When the zirconium copper telluride Zr₆CuTe₂ (No. 189) is calculated with r²SCAN, the K_0 is 118 GPa. We ran r²SCAN on the strontium zinc silicide SrZnSi₂ (No. 63) and found that its wavelength at the reflectance minimum is 460 nm and its reflectance at the dip minimum is 43 %. We ran r²SCAN on Sc₆Ge₂PSe₃ (No. 12) and found that its interband imaginary permittivity ε″ at 3 eV is 9.7 and its interband imaginary permittivity ε″ at 5 eV is 8.4. When the Rh-Pt-Zn compound RhPt₅Zn₆ (No. 10) is calculated with r²SCAN, the 4d orbital population per Rh atom (occupied states) is 8.8, the E_F-referenced center of mass of the occupied Rh 4d partial DOS is -2.01 eV, the 5d orbital population per Pt atom (occupied states) is 9.3, the E_F-referenced center of mass of the occupied Pt 5d partial DOS is -3.34 eV, the 3d orbital population per Zn atom (occupied states) is 10 and the E_F-referenced center of mass of the occupied Zn 3d partial DOS is -7.28 eV. We ran r2SCAN shifted to the HSE06 gap on LaGdCu₂O₂S₂ (No. 99) and found that its n_⊥c (λ = 589 nm) is 2.73 and its index of refraction along c at a wavelength of 589 nm is 2.57. We ran r²SCAN on Sc2Pd2Si (C2/c) and found that its mean Bader basin volume V_Bader of Sc is 11.2 Å3, its mean Bader basin volume V_Bader of Pd is 21.6 Å3 and its mean Bader basin volume V_Bader of Si is 20.8 Å3. When the Sc-Co-Rh compound Sc₃CoRh₂ (No. 164) is calculated with r²SCAN, the mean net atomic charge of Sc from Bader analysis is 1.53 e, the mean net atomic charge of Co from Bader analysis is -1.05 e and the mean net atomic charge of Rh from Bader analysis is -1.77 e. We ran r²SCAN on the La-Zn-Al compound La₄ZnAl₃ (No. 123) and found that its real part of the dielectric function at 633 nm is -2.5 and its imaginary dielectric function ε_2(633 nm) is 23. We ran r2SCAN+rVV10 on 193Ir Mössbauer spectroscopy of titanium iridium selenide Ti₂IrSe₆ (No. 12) and found that its Ir Mössbauer isomer shift with respect to iridium metal is -0.89 mm/s. When the Ba-Sr-Zn compound Ba₂SrZn₆ (No. 191) is calculated with r²SCAN, the absorption cross section per unit volume of a small sphere in water from 400 to 700 nm is 40 μm²/μm³ and the absorption cross section per unit volume of a small sphere in water from 700 to 1350 nm is 5.8 μm²/μm³. We ran r2SCAN+U on Nd2CoPtO6 (P21/c) (remark: 4f levels left out) and found that its energy above the convex hull is 0.0 meV atom⁻¹, its theoretical density is 8.62 g/cm^3, its total magnetic moment μ_tot excluding 4f electrons is 0.00 μB per formula unit and its SOC-corrected formation energy is -2.432 eV per atom. When Cd2GeSe4 (I-42m) is calculated with r2SCAN+rVV10, the cell volume per atom is 27.9 Å^3/atom.